Compound  Case  Functional  Remark  Result
C on Si's site near the interface of SiO2 on 4H-SiC(11-20)  2.1 Å into the amorphous SiO2 from interface 2, at a site bonded to 4 O  HSE06  one site in one model; not converged with the cell's size; this method missed its lab check  position of the +2/+1 charge transition level relative to the valence-band maximum of 4H-SiC 0.48 eV; +2/+1 transition level below the CBM of 4H-SiC 2.65 eV; (+2/+1) charge transition level above the VBM of amorphous SiO2 2.64 eV; E_C − E_t (+2/+1, a-SiO2) 4.84 eV
Si vacancy near the Al2O3/4H-SiC(0001) interface  0.8 Å into the 4H-SiC from interface 1, the Si face, (0001), of 4H-SiC against Al2O3, at a site bonded to 3 C + 1 O  HSE06  one site in one model; a metastable level; the defect moves or rebonds away from this site; this method missed its lab check  position of the +2/+1 charge transition level relative to the valence-band maximum of 4H-SiC 1.94 eV; +2/+1 transition level below the CBM of 4H-SiC 1.19 eV; (+2/+1) charge transition level above the VBM of amorphous Al2O3 3.54 eV; E_C − E_t (+2/+1, a-Al2O3) 1.90 eV